Simulation summary

Q: What does r²SCAN+rVV10 with HSE06 band edges give for In(101) on a Ca-terminated CaSnO₃(010) (orthorhombic perovskite structure) substrate?
A: The electron Schottky barrier is 0.31 eV.

Q: What does r²SCAN with HSE06 band edges give for ZnO(10-10) contacted by Ti₃Pt (remark: this method failed its lab check)?
A: The electron Schottky barrier is 0.03 eV and the hole Schottky barrier is 2.47 eV.

Task: estimate the r²SCAN with HSE06 band edges result for ZrB2 on α-Ga2O3(11-20) (remark: this method failed its lab check).
Answer: electron Schottky barrier 0.47 eV and hole Schottky barrier 4.15 eV

Task: estimate the r²SCAN with HSE06 band edges result for c-BN(001) contacted by Nb₃Ge (remark: this method failed its lab check).
Answer: electron Schottky barrier 3.43 eV and hole Schottky barrier 2.35 eV

Task: estimate the r²SCAN with HSE06 band edges result for Si(110) contacted by MoSi₂, with interfacial Pt (remark: this method failed its lab check).
Answer: electron Schottky barrier 0.78 eV and hole Schottky barrier 0.34 eV

Q: What does r²SCAN+rVV10 with HSE06 band edges give for R-3m PtCoO2(0001) on Fm-3m NaI(100) (remark: this method failed a lab check: a barrier's change between two metals on one substrate)?
A: The electron Schottky barrier is 0.97 eV and the hole Schottky barrier is 3.50 eV.

Task: estimate the r²SCAN with HSE06 band edges result for YAs on ZnO(10-10) (remark: this method failed its lab check).
Answer: electron Schottky barrier -0.18 eV and hole Schottky barrier 2.68 eV

Task: estimate the r²SCAN with HSE06 band edges result for AlN(10-10) contacted by ZrBi (remark: this method failed its lab check).
Answer: electron Schottky barrier 2.31 eV and hole Schottky barrier 3.30 eV

Task: estimate the r²SCAN with HSE06 band edges result for β-Ga₂O₃(001) contacted by PdTe (remark: this method failed its lab check).
Answer: electron Schottky barrier 1.40 eV and hole Schottky barrier 2.78 eV

Q: What does r²SCAN with hybrid band edges give for Ba₂Sc₂O₅ on a SiGe₃ substrate (remark: a learned potential made the glass; this method failed its lab check)?
A: The conduction band offset Ec(Ba₂Sc₂O₅) − Ec(SiGe₃) is 2.012 eV and the valence band offset Ev(SiGe₃) − Ev(Ba₂Sc₂O₅) is 1.912 eV.

Q: What does r²SCAN+rVV10 with HSE06 band edges give for a tetragonal TiAl(110) contact on cubic ZnAl₂O₄(100) (remark: this method failed a lab check: a barrier's change between two metals on one substrate)?
A: The electron Schottky barrier is 2.28 eV and the hole Schottky barrier is 3.76 eV.

Q: What does r²SCAN+rVV10 with HSE06 band edges give for a cubic BaNbO₃(100) contact on cubic SiC₂N₄(100) (remark: this method failed a lab check: a barrier's change between two metals on one substrate)?
A: The electron Schottky barrier is 1.29 eV and the hole Schottky barrier is 4.27 eV.

Task: estimate the r²SCAN with hybrid band edges result for La₀.₇B₀.₃O₁.₂₉N₀.₁₄ on a GaN substrate (remark: a learned potential made the glass; this method failed a lab check: barrier for electrons).
Answer: conduction band offset Ec(La₀.₇B₀.₃O₁.₂₉N₀.₁₄) − Ec(GaN) 1.834 eV

Q: What does r²SCAN with HSE06 band edges give for Cd on AlSb(001) (remark: this method failed a lab check: a barrier's change between two contacts on one III–V crystal; this method failed a lab check: a barrier's change between two nitrides or other such compounds on Si or Ge)?
A: The electron Schottky barrier is 1.25 eV and the hole Schottky barrier is 0.32 eV.

Q: What does r²SCAN with HSE06 band edges give for ScSi on Si(110), with segregated Ge (remark: this method failed its lab check)?
A: The electron Schottky barrier is 0.48 eV and the hole Schottky barrier is 0.63 eV.

Task: estimate the r²SCAN with HSE06 band edges result for Ni3Si on Si(001), with segregated Er (remark: this method failed its lab check; 4f levels left out).
Answer: electron Schottky barrier 0.25 eV and hole Schottky barrier 0.87 eV